At the rev-vdW-DF2 with HSE06 band edges level, Cl on As's site in zinc-blende GaAs [F-43m] (with the pure elements as reservoirs) (remark: not checked against measurements) shows an E_form (EF at midgap) of 0.69 eV and a stable charge state q at midgap EF of 2 e.
At the rev-vdW-DF2 with HSE06 band edges level, Pt incorporated on the C sublattice (PtC) in 3C-SiC [F4̄3m, cubic] (atoms exchanged with reservoirs of the pure elements) (remark: not converged with the cell's size; not checked against measurements) shows an E_form (EF at midgap) of 3.02 eV and a stable charge state q at midgap EF of 2 e.
At the r2SCAN with HSE06 band edges level, Ca at a substitutional site (CaGe) in diamond-cubic Ge [Fd3̄m, cubic] (atoms exchanged with reservoirs of the pure elements) (remark: an unsure finite-size correction; not converged with the cell's size; not checked against measurements) shows an E_form (EF at midgap) of 1.59 eV and a stable charge state q at midgap EF of -2 e.
According to hybrid DFT (HSE06), Bi on Hf's site in HfSiO4 [I41/amd] (with the pure elements as reservoirs) (remark: a hybrid suits this metal reservoir poorly; not checked against measurements) has an E_form (EF at midgap) of 8.23 eV, a stable charge state q at midgap EF of -1 e, a formation energy E_f of the defect with charge +1 for a Fermi level at the top of the valence band of 7.89 eV, a formation energy E_f of the defect with charge 0 for a Fermi level at the top of the valence band of 9.77 eV and a formation energy E_f of the defect with charge -1 for a Fermi level at the top of the valence band of 11.84 eV.
At the rev-vdW-DF2 with HSE06 band edges level, Hf incorporated on the Ga sublattice (HfGa) in GaAl₇N₈ [Cm, monoclinic] (ordered compound, μi set to the pure elements) (remark: not checked against measurements) shows an E_form (EF at midgap) of -1.21 eV and a stable charge state q at midgap EF of 1 e.
According to hybrid DFT (HSE06), H at an interstitial site (Hᵢ) in c-Si (atoms exchanged with reservoirs of the pure elements) (remark: not checked against measurements) has an E_form (EF at midgap) of 1.44 eV, a stable charge state q at midgap EF of 1 e, a formation energy E_f of the defect with charge +1 for a Fermi level at the top of the valence band of 0.87 eV and a formation energy E_f of the defect with charge -1 for a Fermi level at the top of the valence band of 2.47 eV.
According to r2SCAN with HSE06 band edges, Ir incorporated on the Al sublattice (IrAl) in cubic AlAs (atoms exchanged with reservoirs of the pure elements) (remark: not checked against measurements) has an E_form (EF at midgap) of 2.91 eV and a stable charge state q at midgap EF of 0.00 e.
At the rev-vdW-DF2 with HSE06 band edges level, Hf incorporated on the Zr sublattice (HfZr) in ZrSiO₄ [I4₁/amd, tetragonal] (atoms exchanged with reservoirs of the pure elements) (remark: not checked against measurements) shows an E_form (EF at midgap) of -0.14 eV and a stable charge state q at midgap EF of 0.00 e.
According to hybrid DFT (HSE06), C incorporated on the Te sublattice (CTe) in rhombohedral Sb₂Te₃ [R3̄m, rhombohedral] (Wyckoff position 6c, 3-fold coordinated by Sb, mean distance 3.00 Å, elemental reservoirs) (remark: an unsure finite-size correction; not checked against measurements) has an E_form (EF at midgap) of 3.67 eV, a stable charge state q at midgap EF of -2 e and a formation energy E_f of the defect with charge -2 for a Fermi level at the top of the valence band of 4.11 eV.
At the rev-vdW-DF2 with HSE06 band edges level, interstitial Li in hexagonal La2O3 [P-3m1] (with the pure elements as reservoirs) (remark: a lower state may be missing; not checked against measurements) shows an E_form (EF at midgap) of -0.05 eV and a stable charge state q at midgap EF of 1 e.
According to rev-vdW-DF2 with HSE06 band edges, Ba incorporated on the Zr sublattice (BaZr) in t-ZrO₂ (atoms exchanged with reservoirs of the pure elements) (remark: not checked against measurements) has an E_form (EF at midgap) of 5.19 eV and a stable charge state q at midgap EF of -2 e.
According to r2SCAN with HSE06 band edges, Ta at an interstitial site (Taᵢ) in α-quartz GeO₂ (atoms exchanged with reservoirs of the pure elements) (remark: a lower state may be missing; an unsure finite-size correction; the guest may have taken a host atom's site; not checked against measurements) has an E_form (EF at midgap) of -2.21 eV and a stable charge state q at midgap EF of 3 e.
At the rev-vdW-DF2 with HSE06 band edges level, In incorporated on the Si sublattice (InSi) in GeSi₃ [P4̄m2, tetragonal] (ordered alloy, Wyckoff position 2g with 2 Si and 2 Ge neighbors at an average distance of 2.38 Å, chemical potentials of the pure elements) (remark: not checked against measurements) shows an E_form (EF at midgap) of 1.27 eV and a stable charge state q at midgap EF of -1 e.
At the rev-vdW-DF2 with HSE06 band edges level, interstitial Na in Zn2SnO4 [P4122] (with the pure elements as reservoirs) (remark: a lower state may be missing; not checked against measurements) shows an E_form (EF at midgap) of -0.60 eV and a stable charge state q at midgap EF of 1 e.
At the hybrid DFT (HSE06) level, Br incorporated on the Se sublattice (BrSe) in 2H-MoSe₂ [P6₃/mmc, hexagonal] (atoms exchanged with reservoirs of the pure elements) (remark: not checked against measurements) shows an E_form (EF at midgap) of 1.20 eV, a stable charge state q at midgap EF of 1 e, a formation energy E_f of the defect with charge +1 for a Fermi level at the top of the valence band of 0.50 eV, a formation energy E_f of the defect with charge 0 for a Fermi level at the top of the valence band of 1.43 eV and a formation energy E_f of the defect with charge -1 for a Fermi level at the top of the valence band of 2.79 eV.
According to hybrid DFT (HSE06), vanadium incorporated on the Cd sublattice in zinc-blende CdTe [F4̄3m, cubic] (atoms exchanged with reservoirs of the pure elements) (remark: a hybrid suits this metal reservoir poorly; not checked against measurements) has an E_form (EF at midgap) of 0.01 eV, a stable charge state q at midgap EF of 0.00 e, a formation energy E_f of the defect with charge +1 for a Fermi level at the top of the valence band of -0.61 eV and a formation energy E_f of the defect with charge 0 for a Fermi level at the top of the valence band of 0.01 eV.
At the r2SCAN+rVV10 with HSE06 band edges level, Mg at an interstitial site (Mgᵢ) in AlSb [F4̄3m, cubic] (atoms exchanged with reservoirs of the pure elements) (remark: a lower state may be missing; not checked against measurements) shows an E_form (EF at midgap) of 1.35 eV and a stable charge state q at midgap EF of 2 e.
At the rev-vdW-DF2 with HSE06 band edges level, Au at an interstitial site (Auᵢ) in alpha-GeTe [R3m, rhombohedral] (atoms exchanged with reservoirs of the pure elements) (remark: a lower state may be missing; not checked against measurements) shows an E_form (EF at midgap) of 1.49 eV and a stable charge state q at midgap EF of 1 e.
At the rev-vdW-DF2 with HSE06 band edges level, Sb incorporated on the Hf sublattice (SbHf) in HfZrO₄ [P2₁, monoclinic] (ordered compound, μi set to the pure elements) (remark: not checked against measurements) shows an E_form (EF at midgap) of 7.43 eV and a stable charge state q at midgap EF of 1 e.
According to r2SCAN with HSE06 band edges, P at an interstitial site (Pᵢ) in C-type Y₂O₃ (atoms exchanged with reservoirs of the pure elements) (remark: a lower state may be missing; an unsure finite-size correction; not checked against measurements) has an E_form (EF at midgap) of 2.61 eV and a stable charge state q at midgap EF of 3 e.
According to r2SCAN with HSE06 band edges, Al at an interstitial site (Alᵢ) in monoclinic Ga₂O₃ (atoms exchanged with reservoirs of the pure elements) (remark: a lower state may be missing; an unsure finite-size correction; not checked against measurements) has an E_form (EF at midgap) of -3.06 eV and a stable charge state q at midgap EF of 3 e.
According to r2SCAN with HSE06 band edges, Co at an interstitial site (Coᵢ) in zinc-blende ZnSe (atoms exchanged with reservoirs of the pure elements) (remark: a lower state may be missing; not checked against measurements) has an E_form (EF at midgap) of 1.73 eV and a stable charge state q at midgap EF of 1 e.
At the r2SCAN with HSE06 band edges level, Ar at an interstitial site (Arᵢ) in MgO [Fm3̄m, cubic] (atoms exchanged with reservoirs of the pure elements) (remark: a lower state may be missing; not checked against measurements) shows an E_form (EF at midgap) of 12.57 eV and a stable charge state q at midgap EF of 0.00 e.
According to hybrid DFT (HSE06), Y on Cd's site in zinc-blende CdS [F-43m] (with the pure elements as reservoirs) (remark: a hybrid suits this metal reservoir poorly; not checked against measurements) has an E_form (EF at midgap) of -3.49 eV, a stable charge state q at midgap EF of 1 e and a formation energy E_f of the defect with charge +1 for a Fermi level at the top of the valence band of -4.54 eV.
According to rev-vdW-DF2 with HSE06 band edges, Cl incorporated on the P sublattice (ClP) in c-BP (atoms exchanged with reservoirs of the pure elements) (remark: not checked against measurements) has an E_form (EF at midgap) of 4.31 eV and a stable charge state q at midgap EF of 1 e.
According to rev-vdW-DF2 with HSE06 band edges, Sc on Si's site in Si2ON2 [Cmc21] (with the pure elements as reservoirs) (remark: not converged with the cell's size; not checked against measurements) has an E_form (EF at midgap) of -0.06 eV and a stable charge state q at midgap EF of -1 e.
According to rev-vdW-DF2 with HSE06 band edges, Cu on Al's site in MgAl2O4 spinel [Fd-3m] (with the pure elements as reservoirs) (remark: not checked against measurements) has an E_form (EF at midgap) of 6.91 eV and a stable charge state q at midgap EF of -1 e.
At the hybrid DFT (HSE06) level, Cu incorporated on the W sublattice (CuW) in 2H-WS₂ [P6₃/mmc, hexagonal] (atoms exchanged with reservoirs of the pure elements) (remark: a hybrid suits this metal reservoir poorly; not checked against measurements) shows an E_form (EF at midgap) of 5.85 eV, a stable charge state q at midgap EF of -1 e, a formation energy E_f of the defect with charge 0 for a Fermi level at the top of the valence band of 6.06 eV and a formation energy E_f of the defect with charge -1 for a Fermi level at the top of the valence band of 6.65 eV.
According to r2SCAN with HSE06 band edges, W at an interstitial site (Wᵢ) in tetragonal PbTiO₃ [P4mm, tetragonal] (atoms exchanged with reservoirs of the pure elements) (remark: a lower state may be missing; an unsure finite-size correction; the guest may have taken a host atom's site; not checked against measurements) has an E_form (EF at midgap) of 1.72 eV and a stable charge state q at midgap EF of 6 e.
According to hybrid DFT (HSE06), Ti incorporated on the Li sublattice (TiLi) in LiNbO3-type LiTaO₃ (atoms exchanged with reservoirs of the pure elements) (remark: a hybrid suits this metal reservoir poorly; not checked against measurements) has an E_form (EF at midgap) of -3.84 eV, a stable charge state q at midgap EF of 3 e, a formation energy E_f of the defect with charge +3 for a Fermi level at the top of the valence band of -12.07 eV, a formation energy E_f of the defect with charge +2 for a Fermi level at the top of the valence band of -8.36 eV, a formation energy E_f of the defect with charge +1 for a Fermi level at the top of the valence band of -3.62 eV and a formation energy E_f of the defect with charge 0 for a Fermi level at the top of the valence band of 1.50 eV.
At the r2SCAN with HSE06 band edges level, Cu incorporated on the Be sublattice (CuBe) in bromellite (BeO) (atoms exchanged with reservoirs of the pure elements) (remark: not checked against measurements) shows an E_form (EF at midgap) of 5.73 eV and a stable charge state q at midgap EF of -1 e.
According to hybrid DFT (HSE06), S on As's site in CuAu-ordered GaAlAs2 [P-4m2] (an ordered alloy, with the pure elements as reservoirs) (remark: not checked against measurements) has an E_form (EF at midgap) of -0.34 eV, a stable charge state q at midgap EF of 1 e, a formation energy E_f of the defect with charge +1 for a Fermi level at the top of the valence band of -1.26 eV and a formation energy E_f of the defect with charge 0 for a Fermi level at the top of the valence band of 0.54 eV.